hybrid DFT (HSE06) run on trigonal Ag1 Al1 F6 Mg1 [P-31c, No. 163], (10-10) surface, half a layer of Ag termination above 2 F, from the bulk band edges finished: E_vac − E_VBM = 7.03 eV
hybrid DFT (HSE06) run on monoclinic gallium sesquioxide, Ge on the Ga site adjacent to a Ga vacancy finished: metastable ε(−/0) − Ev = 1.62 eV, metastable Ec − ε(−/0) = 2.56 eV, metastable ε(2−/−) − Ev = 1.55 eV, metastable Ec − ε(2−/−) = 2.63 eV
r2SCAN with HSE06 band edges run on orthorhombic Pt1 Sb1 Si1 [Pbca, No. 61], Te on the Sb site, in the growth limit that most favours this defect finished: midgap formation energy = 0.30 eV
hybrid DFT (HSE06) run on NaAlH4 [I41/a], (112) surface, ending in H over H, from the bulk band edges finished: E_vac − E_VBM = 7.42 eV
hybrid DFT (HSE06) run on orthorhombic O7 Pr3 Sb1 [Cmcm, No. 63], (201) surface, O (out of PrSbO2) termination above PrO (out of PrO2), O, PrO (out of PrO2) and PrSbO2, from the bulk band edges (remark: 4f levels left out) finished: E_vac − E_VBM = 7.10 eV
r2SCAN with HSE06 band edges run on zinkosite (zinc(II) sulfate), Al on the Zn site, in the growth limit that most favours this defect (remark: further charges may be stable; By its imaginary polar vibration the perfect crystal would distort at 0 K, and these numbers are for the undistorted form) finished: midgap formation energy = 0.72 eV
DFT (r2SCAN) run on monoclinic monocalcium dialuminate (CaAl4O7) [C2/c, No. 15], (100) surface, O termination above Al finished: surface energy = 1.04 J m-2
hybrid DFT (HSE06) run on cubic carbon (C) [Fd-3m, No. 227], vacancy-assisted diffusion of substitutional As on C sites, diamond-cubic, 1- charge state (remark: r2SCAN's barrier changed by -0.77 eV from the smaller supercell to the larger, so it may not be converged in the cell's size) finished: barrier to long-range migration in three dimensions = 8.65 eV, highest saddle-point energy for solute jumps = 8.65 eV
hybrid DFT (HSE06) run on zinc-blende gallium monophosphide, Zn on the Ga site adjacent to a P vacancy (remark: v_P can rearrange into a lower defect) finished: pairing energy ((Zn_Ga–V_P)•• formed from Zn_Ga′ + V_P•••, positive if bound) = 1.44 eV, pairing energy ((Zn_Ga–V_P)× formed from Zn_Ga′ + V_P•, positive if bound) = 0.86 eV, pairing energy ((Zn_Ga–V_P)′ formed from Zn_Ga′ + V_P×, positive if bound) = 0.63 eV, pairing energy ((Zn_Ga–V_P)′′ formed from Zn_Ga′ + V_P′, positive if bound) = -0.08 eV
hybrid DFT (HSE06) run on tetragonal lead(II) titanate [P4mm, No. 99], Nb on the Ti site (remark: further charges may be stable) finished: PL band width W(300 K) for hole capture by the 0 state = 0.51 eV
DFT (r2SCAN) run on rhombohedral Ir1 Rh3 Sr2 [R-3m, No. 166], (10-11) surface, Rh termination above Sr finished: WF = 2.69 eV
hybrid DFT (HSE06) run on β-trisilicon tetranitride, O on the N site adjacent to O at an interstitial site (remark: the host may rearrange around O_N(-1); the host may rearrange around O_i(-2)) finished: pairing energy ((O_N–O_i)′′′ formed from O_N′ + O_i′′, positive if bound) = 0.16 eV